Computed values

low-density a-InGaZnO$_{4}$ (ρ = 5.24 g/cm³), Zn atom (bonded to 4 O; 3.15 Å from the defect) at interstitial H (charge +1; as a hydroxyl; nearest metals Ga at 2.3 Å, Zn at 2.6 Å, In at 2.6 Å, Zn at 3.1 Å and Zn at 3.4 Å) by LAK on r2SCAN geometries (remark: such values missed their lab check; a learned potential made the glass) → ⁶⁷Zn quadrupole coupling constant (C_Q) -20.5 MHz